Calculated properties

ordered W0.5Mo0.5S1.5Se0.5, 2D slab, uniaxially strained in-plane by +2%, normal to a shortest lattice vector; PBEsol (remark: doubtful); orientationally averaged effective hole mass (harmonic average): 0.491 m0
beta-cristobalite SiO2 [I-42d]; GLLB-SC; orientationally averaged effective hole mass (harmonic average): 2.942 m0
ordered Sn0.125Si0.875C [R3m]; PBEsol; orientationally averaged effective hole mass (harmonic average): 0.611 m0
Cs3Cl2Br [P-6m2], +1.6% uniaxial strain along [0001], other dimensions held; LDA (remark: doubtful); orientationally averaged effective hole mass (harmonic average): 3.370 m0
InSrPbSbO6 [F-43m], same cell size and shape as PbSrBiSbO6; PBEsol (remark: doubtful: the gap is so narrow that the bands may be inverted); orientationally averaged effective hole mass (harmonic average): 1.303 m0
beta-O [R-3m], -1% biaxial strain in the (0001) plane; HSE06+D3 (remark: doubtful); orientationally averaged effective hole mass (harmonic average): 4.782 m0
HfMo2O8 (hafnium molybdenum oxide) [P-3m1]; MVS; orientationally averaged effective hole mass (harmonic average): 4.343 m0
cubic perovskite CaRbH3, (001) biaxial strain, ε∥ = +2.4%, ε⊥ = 0; HSE03 (remark: doubtful); orientationally averaged effective hole mass (harmonic average): 4.441 m0
fergusonite NbLuO4 [C2/c], uniaxially strained by +2% along [010]; PBEsol; orientationally averaged effective hole mass (harmonic average): 1.740 m0; energy relative to the unstrained structure: 2.863 meV per atom; uniaxial stress (+ tensile, − compressive): 3.844 GPa
CaSnO2 (calcium tin oxide) [Pmmn]; r²SCAN+rVV10; orientationally averaged effective hole mass (harmonic average): 0.738 m0; median optical excitation energy: 1.448 eV
TeAsCl [C2/m]; MGGAC; orientationally averaged effective hole mass (harmonic average): 0.580 m0
ScLiO2 (scandium lithium oxide) [P63/mmc]; SCAN; orientationally averaged effective hole mass (harmonic average): 1.177 m0
AsCl5 [C2/m], P = 1 GPa; LDA (remark: doubtful); orientationally averaged effective hole mass (harmonic average): 3.315 m0
ordered Cd0.5Zn0.5Se0.875Te0.125 [P3m1]; r2SCAN (remark: doubtful: the gap is so narrow that the bands may be inverted); orientationally averaged effective hole mass (harmonic average): 0.306 m0
C2H12Ga2N2 [P21/c], P = 8 GPa; rVV10; orientationally averaged effective hole mass (harmonic average): 1.415 m0
ZrTiO4 [P-421m], +2% uniaxial strain along [001]; r²SCAN+rVV10; orientationally averaged effective hole mass (harmonic average): 2.041 m0; energy relative to the unstrained structure: 5.277 meV per atom; uniaxial stress (+ tensile, − compressive): 7.402 GPa